{"formula": "CuAl2Ga3O8", "sg": "#160", "xc": "LDA", "remark": "doubtful: it includes the strain energy of another functional's geometry", "mixing energy relative to CuGa5O8 and CuAl5O8 in the F-43m structure [meV atom⁻¹]": 39.02}